formula	space group	case	theory	electronic DOS in a window of about ±0.4 eV centered on the Fermi energy [states/eV per atom]
C1 Ge1 Si3	No. 8	neutral C monovacancy (V_C) (next to 1 Ge and 3 Si), 40-site supercell	r²SCAN	0.138